Computed values

Formula; Space group; System; Functional; Remark; Quadrupole coupling eQVzz/h of ²⁷Al [MHz]; Net spin on the atom (in its Voronoi cell) [electrons]
wurtzite AlN; P63mc; Sc on Al's site next to a vacancy of N, charge +2, spin 1/2, about Cs symmetry, nucleus: Al with 3 N at 1.82 to 1.84 Å, 3.43 Å from the atom with the most spin; PBEsol on HSE06 geometries; -; 24.6; 0.059
α-aluminum oxide; R-3c, no. 167; Y_{Al}-V_{Al} pair, charge 0, spin 1/2, about C1 symmetry, nucleus: Al with 6 O at 1.86 to 1.94 Å, 1.89 Å from the atom with the most spin; PBEsol on HSE06 geometries; a lower, rearranged state exists; -2.90; -0.003